First-principles data

According to r2SCAN, CaAs<sub>2</sub>O<sub>6</sub> (0001) (P-31m, trigonal) (half a layer of Ca termination above 3 O, from the bulk band edges) has an electron affinity χ of 0.42 eV.
According to r2SCAN, Ruddlesden–Popper La<sub>4</sub>Co<sub>3</sub>O<sub>10</sub> (10-1) (P2<sub>1</sub>/c, monoclinic) (half a layer of Co termination above O) has an isotropic part of the surface stress tensor (positive for tension) of 0.8 N/m.